First-principles data

Formula, Case, Functional, Remark, Result
free pair of neutral zinc and hafnium atoms, "lowest state found, φ defined by V(r) = (Z_1Z_2e²/4πε_0r)φ(r)", scalar-relativistic r2SCAN, "not checked against measurements; lacks spin-orbit coupling, which matters here", V(r)/[Z₁Z₂e²/(4πε₀r)] at a separation of 1.6 Å 0.000605; V(r)/[Z₁Z₂e²/(4πε₀r)] at a separation of 1.8 Å 0.000303; V(r)/[Z₁Z₂e²/(4πε₀r)] at a separation of 2 Å 0.000138; V(r)/[Z₁Z₂e²/(4πε₀r)] at a separation of 2.2 Å 3.97e-05; V(r)/[Z₁Z₂e²/(4πε₀r)] at a separation of 2.4 Å -1.13e-05; V(r)/[Z₁Z₂e²/(4πε₀r)] at a separation of 2.6 Å -3.41e-05
"sphalerite-structure AlN:(Li,Ti) with 4.17 at.% Li and 8.33 at.% Ti relative to all cations", "cell and ions relaxed to zero stress, single Al42Ti4Li2N48 SQS cell", r2SCAN meta-GGA, not checked against measurements, "energy difference from the wurtzite phase, E − E_wurtzite 83.0 meV per formula unit"
wurtzite GaN carrying Mg on the cation sublattice at 4.17% site occupancy and O on the anion sublattice at 4.17% site occupancy, "zero stress, single Ga46Mg2N46O2 SQS, monodomain state", DFT-LDA, the same calculation in r2SCAN+rVV10 missed its lab check, "piezoelectric strain coefficient d33 3.0 pm/V; piezoelectric strain coefficient d31 -1.6 pm/V; piezoelectric strain coefficient d15 -3.6 pm/V; thin-film piezoelectric coefficient d33,f along c, substrate-clamped 2.21 pm/V"
"TiN (100), bare", "reaction HfCp2Me2 → C12H15Hf* + H* (by C-H scission, with the H going to the surface's N; HfCp2Me2 = bis(cyclopentadienyl)dimethylhafnium), 1.16 nm² surface unit cell", r2SCAN+rVV10, not checked against measurements, energy of the adsorbed products relative to the separated reactants -0.28 eV